DFT results

| Formula | Case | Functional | Remark | ⁶⁹Ga isotropic hyperfine coupling [MHz] | b(⁶⁹Ga) (axial hf term, A∥ = a + 2b) [MHz] |
|---|---|---|---|---|---|
| GaN | As_{N}-B_{Ga} complex, charge +1, spin 1/2, about Cs symmetry, nucleus: Ga with 3 N at 1.92 to 1.93 Å and 1 As at 2.31 Å, 2.31 Å from the atom with the most spin | HSE06 | the isotropic part lacks core polarization | -39.6 | 4.79 |